{"compound": "tetragonal HfSiS (001)/trigonal MgCl2 (0001) interface", "method": "r²SCAN+rVV10 with HSE06 band edges", "remark": "this method failed a lab check: a barrier's change between two metals on one substrate", "n-type Schottky barrier [eV]": 2.76, "p-type Schottky barrier [eV]": 4.24}
{"compound": "Fm-3m Ir(111) on Fm-3m ZrB12(111)", "method": "r²SCAN+rVV10", "work of separation per unit area [J/m²]": 5.53, "minimum atom–atom distance between film and substrate [angstrom]": 2.18, "contact potential [eV]": -0.453}
{"compound": "hexagonal V2GaC (0001)/orthorhombic ZnSiN2 (010) interface, fit 2", "method": "r²SCAN+rVV10 with HSE06 band edges", "remark": "this method failed a lab check: a barrier's change between two metals on one substrate", "n-type Schottky barrier [eV]": 1.90, "p-type Schottky barrier [eV]": 2.98}
{"compound": "cubic Ar (100) covered by tetragonal NbPd3 (001)", "method": "r²SCAN+rVV10", "remark": "this method failed a lab check: work of separation", "work of separation per unit area [J/m²]": 0.220}
{"compound": "monoclinic Ba3As14 (001) covered by cubic SrTe (100)", "method": "r²SCAN+rVV10", "work of separation per unit area [J/m²]": 0.265, "minimum atom–atom distance between film and substrate [angstrom]": 3.19, "interface dipole potential [eV]": -0.245}
{"compound": "tetragonal Ta2Se (001) covered by hexagonal Os (0001)", "method": "r²SCAN+rVV10", "work of separation per unit area [J/m²]": 1.60, "minimum atom–atom distance between film and substrate [angstrom]": 2.47, "contact potential [eV]": 1.65}
{"compound": "rhombohedral YOF (01-12) on TiO2 (101) (I41/amd), fit 2", "method": "r²SCAN+rVV10 with HSE06 band edges", "VBM of YOF relative to TiO2 [eV]": -0.243, "CBM of YOF relative to TiO2 [eV]": 2.82}
{"compound": "a-AlLaO3/4H-SiC", "method": "dielectric-dependent PBE0", "remark": "a learned potential made the glass", "calculated electronic band gap of the insulating layer [eV]": 6.15}
{"compound": "calcium bismuth oxide (Ca2Bi2O7)", "space_group": "Fd-3m", "system": "partner: SrTiO3(001), face: (1 0 0)", "method": "r²SCAN", "W_ad on SrTiO3(001) (r2SCAN) [J/m²]": 1.43}
{"compound": "AlAs1−xSbx (x = 0.3125)/InP heterostructure grown on InP(001)", "method": "HSE06+SOC", "CBM of InP relative to AlAs0.6875Sb0.3125 [eV]": -0.499, "VBM of AlAs0.6875Sb0.3125 relative to InP [eV]": 0.361, "calculated energy gap of AlAs0.6875Sb0.3125 [eV]": 1.52, "calculated energy gap of InP [eV]": 1.38}
{"compound": "tetragonal Bi2O2Te (103) on trigonal BaMg2P2 (0001)", "method": "r²SCAN+rVV10 with HSE06 band edges", "VBM of Bi2O2Te relative to BaMg2P2 [eV]": 0.207, "CBM of Bi2O2Te relative to BaMg2P2 [eV]": -1.35}
{"compound": "TiO2 (112) (I41/amd) on rhombohedral La4Ti3O12 (10-14)", "method": "r²SCAN+rVV10 with HSE06 band edges", "VBM of TiO2 relative to La4Ti3O12 [eV]": -0.219, "CBM of TiO2 relative to La4Ti3O12 [eV]": -1.12}